We ran PBEsol ΔSCF on r2SCAN+rVV10 geometries on a surface Ru atom (bonded to 9 Ru, and to Br and Ti of the adsorbate; 1.2 Å below the adsorbate-free surface's top heavy atom) beside intact adsorbed TiBr4 on Ru(0001) surface with a 1/4 ML p(2×2) oxygen adlayer in hcp hollow sites (coverage 0.99 per nm²) (remark: its lab check passed, but had no case like this; partly dissociated, with a bond stretched by over 18%; at best metastable, as a reacted form is lower; a bond of the surface opens) and found that its core-level Ru 3d5/2 binding energy (from the Fermi level, calibrated to one measured line) is 279.79 eV and its core-level Ru 3d5/2 binding-energy shift (relative to the substrate's own line) is -0.20 eV.